HSE run on alpha-quartz SiO2 [P3221], vacancy of Si next to interstitial H, charge -2, spin 1/2, about C1 symmetry, nucleus: O with 1 Si at 1.64 Å, with the most spin finished: integrated p spin density inside the atomic PAW sphere = 0.720 electrons
HSE run on monoclinic HfO2, H-Al pair (H_i–Al_Hf), charge +1, spin 1/2, about C1 symmetry, nucleus: O with 3 Hf at 2.13 to 2.20 Å, with the most spin (remark: a lower, rearranged state exists) finished: integrated p spin density inside the atomic PAW sphere = 0.625 electrons